Simulation summary

According to r2SCAN+rVV10, Sn2SiO6 [P42/mnm] has a ΔE<sub>f</sub> of -2.22 eV/atom.
At the PBEsol level, HLi<sub>2</sub>Pd<sub>2</sub> [#64] shows a shear modulus G of 32 GPa and an elastic modulus (E) of 84 GPa.
According to r2SCAN+U, SrTiO2 [Pmma] has a net magnetization of 0.00 μ_B/atom.
According to r2SCAN, a (111) slab of BiNb<sub>6</sub>W [#210] has an E<sub>surf</sub> of 1.91 J/m2.
At the r2SCAN level, CrMn<sub>2</sub>S<sub>3</sub> [#72] shows a density ρ of 3.57 g cm⁻³, a formation energy with respect to competing phases of 56 meV/atom and an E<sub>coh</sub> of 4.13 eV/atom.
At the PBEsol+DMFT at 600 K level, MgCrN2 [R-3m] (double counting: following, bands: pbesol, kelvin: 600) shows a proportion of states on the magnetic ions at the poorer edge of the DMFT band gap, defined as 0 if the gap is absent or set by a broad band of 0.00 %.
According to r2SCAN+rVV10, HfPZn [#156] has a cell volume per atom of 17.2 Å³ per atom.
At the r2SCAN level, MnFeCo2Al3 [I4mm] shows a cell volume per atom of 11.8 Å³ per atom.
At the r2SCAN+rVV10 level, AlAsS<sub>3</sub> [#12] shows a cell volume per atom of 21.7 Å³ per atom.
According to r2SCAN+U, NbO<sub>6</sub>V<sub>2</sub> [#29] (remark: the magnetic order is undecided) has a net magnetization of 0.00 μ_B/atom.
At the r2SCAN+rVV10 level, ZnGaAsO [Pca21] (no spin) shows a density ρ of 5.22 g cm⁻³, an E<sub>coh</sub> of 3.59 eV/atom and a density of states at the Fermi level of 0.01 per eV per atom.
At the r2SCAN+rVV10 level, AgTa<sub>2</sub>Te<sub>6</sub>Y [#2] shows a density ρ of 7.65 g cm⁻³, a formation energy with respect to competing phases of 61 meV/atom, an E<sub>coh</sub> of 4.55 eV/atom and a density of states at the Fermi level of 0.32 per eV per atom.
At the r2SCAN+rVV10 level, SbSe<sub>3</sub> [#2] shows a cell volume per atom of 28.6 Å³ per atom.
At the r2SCAN+rVV10 level, Y3RuSb4 [P4/nmm] (no spin) shows a cell volume per atom of 26.0 Å³ per atom.
At the PET-OMat, harmonic, on a structure that the potential relaxed and DFT didn't level, InLaNiO<sub>6</sub>Ru [#2] shows a lowest Γ-point optical phonon frequency from a machine-learned potential (negative if imaginary) of 45 cm⁻¹, a MLIP highest zone-center phonon frequency without the non-analytical correction of 613 cm⁻¹, a lowest cell-doubling zone-boundary phonon frequency (MLIP, imaginary modes shown as negative) of 37 cm⁻¹, an imaginary soft-mode frequency from an ML potential (most negative value, 0 if none) of 0 cm⁻¹, a highest phonon wavenumber calculated with a machine-learning force field of 620 cm⁻¹ and an average vibrational frequency calculated with a machine-learned force field of 299 cm⁻¹.
According to r2SCAN+U, Mn<sub>5</sub>O<sub>12</sub>TaW<sub>2</sub> [#1] (remark: the magnetic order is undecided) has a largest local moment of 4.17 μ_B, a volume magnetization μ<sub>0M</sub> of 0.10 T and a magnetic energy difference ΔE = E<sub>other</sub> − E<sub>FM</sub> (lowest-energy other order) of -39.5 meV per magnetic atom.
At the r2SCAN level, FeMn<sub>2</sub>Zn [#123] shows a shear modulus G of 76 GPa and an elastic modulus (E) of 188 GPa.
According to r2SCAN+rVV10, Rb3PbO [R-3m] has a net magnetization of 0.00 μ_B/atom.
At the r2SCAN level, AuCd<sub>2</sub>LiS<sub>4</sub> [#65] shows a density ρ of 5.81 g cm⁻³, a formation energy with respect to competing phases of 115 meV/atom and an E<sub>coh</sub> of 2.97 eV/atom.
At the r2SCAN+rVV10 level, TlAlSe2 [C2/c] shows a ΔE<sub>f</sub> of -0.88 eV/atom.
According to r2SCAN, Ca6La4Y2O15 [C2/m] has a density ρ of 4.92 g cm⁻³ and an E<sub>coh</sub> of 6.38 eV/atom.
At the r2SCAN level, Ag<sub>3</sub>GeO<sub>5</sub>Sc [#12] shows a ΔE<sub>f</sub> of -1.55 eV/atom.
Experiment gives FeO (Fm-3m) a Curie-Weiss temperature of -570 K (fcc magnetic ion lattice). According to HSE06 fit to orders, ferrous oxide (FeO) [#142] (transition: Néel) has a mean-field Néel temperature T_N from HSE06 energy mapping of 277 K, a HSE06 Weiss constant from a fit to ordered spin states of -354 K, a magnon bandwidth W from a fit to HSE06 energies of magnetic configurations of 55 meV and a magnon speed from a fit to HSE06 energies of magnetic configurations of 15.0 km/s.
At the r2SCAN level, BeAl2GeN4 [Pc] shows a net magnetization of 0.00 μ_B/atom.